[HISS] nitrogen substituting for oxygen near the interface of amorphous Al2O3 on amorphous In3GaZn2O8, 0.1 Å into the amorphous In3GaZn2O8 from interface 1, at a site bonded to 1 Al + 1 Ga + 1 In (remark: one site in one model; includes a wider rearrangement of the stack; not converged with the cell's size; an unsure charge correction; its depth differs with its charge; the same calculation in HSE06 missed its lab check): (+5/+4) charge transition level above the VBM of amorphous In3GaZn2O8 = 1.48 eV
[HSE06] germanium substituting for indium near the interface of amorphous HfO2 on amorphous In3GaZn2O8, 0.7 Å into the amorphous In3GaZn2O8 from interface 2, at a site bonded to 6 O (remark: one site in one model; one charge is only metastable; this method missed its lab check): (+1/0) charge transition level above the VBM of amorphous In3GaZn2O8 = 3.81 eV, depth of the (+1/0) defect level below the conduction band edge of amorphous In3GaZn2O8 = -1.54 eV, (+1/0) charge transition level above the VBM of amorphous HfO2 = 3.80 eV, depth of the (+1/0) defect level below the conduction band edge of amorphous HfO2 = 1.76 eV, (+1/-1) charge transition level above the VBM of amorphous In3GaZn2O8 = 3.28 eV, depth of the (+1/-1) defect level below the conduction band edge of amorphous In3GaZn2O8 = -1.01 eV